DFT results

Within r²SCAN, from the optical spectrum, HfO35Ta15 (space group Pm) is found to have a ħω_p (Drude) of 1.50 eV.

KScO2 (space group P63/mmc) was studied in r²SCAN+rVV10, where its average volume per atom equals 13.5 A^3/atom.

Ca3Ag3Sb2P (space group P-62m) was studied in PBEsol, Reuss's bound at 300 K, where its Reuss-averaged bulk modulus at 300 K (PBEsol) equals 58 GPa.

cristobalite-like germanium diselenide (space group I-42d) was studied in HSE06, where its calculated bandgap equals 2.44 eV. As measured, GeSe2 (amorphous) has an optical gap of 2.2 eV (optical absorption).